{"compound": "Ga2Al2N3P (11-20) surface", "space_group": "#160", "system": "8.2 Å film", "method": "HISS", "calculated min. direct gap [eV]": 1.925}
{"compound": "BSiPN4", "space_group": "R3", "system": "neutral F interstitial, 49-atom cell, from the pure elements", "method": "r2SCAN meta-GGA", "E_f [eV]": -1.44}
{"compound": "full-Heusler MnFe2Si", "system": "Ru substituting for Fe, 1 in 16", "method": "WC", "remark": "doubtful: it includes the strain energy of another functional's geometry", "energy of substitution [eV]": -0.01}
{"compound": "Y2CoNi4Ge3", "space_group": "#115", "system": "Al substituting for Ge (5-fold site), 1 in 9", "method": "r2SCAN meta-GGA", "density of states within about 0.4 eV of the Fermi energy [states/eV per atom]": 0.607, "spin polarization P close to the Fermi level [%]": -16.49, "net spin magnetization integrated over the cell [μ_B]": 8.879, "largest atomic spin magnetic moment [μ_B]": 1.979}
{"compound": "CaC2N2S2", "space_group": "C2/c", "system": "Y substituting for Ca, 25% Y", "method": "DFT-LDA", "remark": "doubtful", "net spin magnetization integrated over the cell [μ_B]": 0.333, "largest atomic spin magnetic moment [μ_B]": 0.142}
{"compound": "ScFeAl", "space_group": "#38", "method": "r2SCAN meta-GGA", "unit cell dimension a [Å]": 8.432, "b-axis lattice constant [Å]": 5.201, "unit cell dimension c [Å]": 8.868}
{"compound": "Pt4In (001) surface", "space_group": "#74", "system": "20.8 Å film", "method": "PET-OMat-S (machine-learned potential)", "E_surf [J/m2]": 1.41}
{"compound": "LiBaP", "space_group": "#194", "system": "neutral vacant P site, 24-atom cell", "method": "r2SCAN meta-GGA", "calculated max. energy gap near EF [eV]": 0.507, "calculated gap between the highest occupied and lowest unoccupied levels [eV]": 0.000}
{"compound": "Ca2AgGa6Sn", "space_group": "#115", "system": "neutral Ag-on-Ca antisite defect, 30-atom cell, from the pure elements", "method": "DFT (PBEsol)", "E_f [eV]": 2.78}
{"compound": "AlGaO2", "space_group": "#44", "method": "RPA@r2SCAN", "remark": "doubtful: it includes the strain energy of another functional's geometry", "ΔH_mix relative to GaO (Immm) and AlO (Immm) [meV per atom]": -50.34}
{"compound": "Mn2AuN", "space_group": "#166", "method": "DFT (PBEsol)", "density of states within about 0.2 eV of the Fermi energy [states/eV per atom]": 0.531, "Fermi velocity averaged over the Fermi surface [10⁵ m/s]": 3.067, "spin polarization P close to the Fermi level [%]": -49.20, "arithmetic mean of the Voigt and Reuss shear moduli [GPa]": 85.94, "VRH Young's modulus [GPa]": 227.6, "single-crystal elastic constant C11 [GPa]": 343.5}
{"compound": "Zr5C2N3", "space_group": "#139", "system": "neutral vacant N site (site 2 of 2), 50-atom cell", "method": "r2SCAN meta-GGA", "mean radial displacement of the defect's first coordination shell (positive outward) [Å]": 0.079, "maximum host-atom displacement [Å]": 0.098}
{"compound": "magnesium sesquicarbide (Mg2C3)", "space_group": "#58", "system": "Ga substituting for Mg, 1 in 12", "method": "DFT (PBEsol)", "calculated max. energy gap near EF [eV]": 1.279, "calculated gap between the highest occupied and lowest unoccupied levels [eV]": 0.000}
{"compound": "Co3RhPt2Al8", "space_group": "#8", "method": "HSE06 hybrid DFT", "density of states within about 0.4 eV of the Fermi energy [states/eV per atom]": 0.280, "ΔH_mix relative to Co2PtAl4 (R-3m) and Rh2PtAl4 (R-3m) [meV per atom]": 4.994}
{"compound": "CaPt2", "space_group": "#194", "system": "neutral vacant Pt site (site 1 of 2), 36-atom cell, Pt-rich", "method": "DFT (PBEsol)", "E_f [eV]": 1.56}
{"compound": "LaIrGe", "system": "(001)-cut slab, about 10 Å thick (on the ordered crystal's own axes), with Y for the outermost La", "method": "HSE06 hybrid DFT", "calculated E_gap [eV]": 0.00}